Simulation summary

When Na3Ba3Bi2As (P-62m, No. 189) is calculated with r2SCAN+rVV10, the average Bader volume of Na is 11.5 Å3, the average Bader volume of Ba is 32.4 Å3, the average Bader volume of Bi is 60.7 Å3 and the average Bader volume of As is 57.7 Å3. We ran r2SCAN meta-GGA on Zn2PCl (I-42d) and found that its Zn–P nearest-neighbor distance is 2.27 Å and its Zn–Cl nearest-neighbor distance is 2.60 Å. We ran r2SCAN + SOC on CaAuScS3 (Cmcm, No. 63) and found that its valence-band spin splitting is 0.00 meV, its k-linear spin-splitting coefficient of the valence band is 0.00 eV Å, its spin-splitting energy ΔE (CB) is 0.00 meV and its spin-splitting parameter α of the conduction band is 0.00 eV Å. When Na2Mo2O5(SeO3)2 (C2/c) is calculated with r2SCAN meta-GGA, the electron effective mass m* is 14.00 m0.